According to a mean-field microkinetic model on rev-vdW-DF2 (worse than guessing on published processes), the Ir(MeCp)(cod)/purge/N2H4/purge thermal ALD cycle for Ir growth on Ir(100) (doses: 10 Pa for 2 s then 100 Pa for 10 s, with 5 s purges, cod: 1,5-cyclooctadiene) (remark: this model missed its lab check; the model has no sink for the precursor's carbon, so any that stays limits growth; no growth of Ir, with solid C favoured; that may be false, as this functional puts deposition too far uphill) has a net Ir deposition per ALD cycle at 100 °C of 0.00 atoms/nm², a net Ir deposition per ALD cycle at 200 °C of 0.00 atoms/nm² and a net Ir deposition per ALD cycle at 300 °C of 0.028 atoms/nm².